Simulation summary

crystal	space group	theory	remark	energy relative to the octahedral (1T) structure [meV/atom]
hexagonal Se2Sn	No. 194	HSE06+D3(BJ)	doubtful: it includes the strain energy of another functional's geometry	278.5